Calculated properties

With PBEsol on HSE06 geometries, we obtain for Sc on Al's site next to a vacancy of N in wurtzite AlN (P63mc) (charge +2, spin 1/2, about Cs symmetry, nucleus: Al with 3 N at 1.82 to 1.84 Å, 3.25 Å from the atom with the most spin, mean of 2 alike) a quadrupole coupling constant C_Q(²⁷Al) of 22.6 MHz and a net unpaired spin inside the atomic Voronoi polyhedron of 0.201 electrons.
Calculations on interstitial iridium in α-aluminum oxide (No. 167) (charge -2, spin 1/2, about C1 symmetry, nucleus: Al with 4 O at 1.78 to 1.92 Å and 1 Ir at 2.21 Å, 2.21 Å from the atom with the most spin) with DD-PBE0 on HSE06 geometries (remark: a lower, rearranged state exists) yield a quadrupole coupling constant C_Q(²⁷Al) of -19.0 MHz and a net unpaired spin inside the atomic Voronoi polyhedron of -0.005 electrons.
Calculations on Al on Si's site next to a vacancy of O in ZrSiO4 (I41/amd) (charge +2, spin 1/2, about C1 symmetry, nucleus: Al with 4 O at 1.69 to 1.85 Å, part of the defect, 2.83 Å from the atom with the most spin) with PBEsol on HSE06 geometries yield a quadrupole coupling constant C_Q(²⁷Al) of -18.0 MHz and a net unpaired spin inside the atomic Voronoi polyhedron of -0.001 electrons.
With r²SCAN on HSE06 geometries, we obtain for the aluminum-boron pair (Al(C)–B(C)) in diamond (carbon) (charge -1, spin 1/2, about C3v symmetry, nucleus: Al with 3 C at 1.78 Å and 1 B at 1.86 Å, part of the defect, 1.86 Å from the atom with the most spin) a quadrupole coupling constant C_Q(²⁷Al) of 14.5 MHz and a net unpaired spin inside the atomic Voronoi polyhedron of 0.168 electrons.
Calculations on the aluminum-phosphorus pair (Al(Si)–P(Si)) in sinoite (disilicon dinitride oxide) (charge +1, spin 1/2, about C1 symmetry, nucleus: Al with 1 O at 1.74 Å and 3 N at 1.79 to 1.92 Å, part of the defect, 1.92 Å from the atom with the most spin) with r²SCAN on HSE06 geometries yield a quadrupole coupling constant C_Q(²⁷Al) of 9.63 MHz and a net unpaired spin inside the atomic Voronoi polyhedron of -0.005 electrons.